DFT results

At the HISS level, a C dangling bond back-bonded to three Si atoms near the SiO2/4H-SiC(11-20) interface (0.9 Å from interface 2, 4H-SiC side) (remark: one site in one model; the same calculation in HSE06 failed its lab check) shows a (0/-1) charge transition level above the VBM of 4H-SiC of 2.40 eV.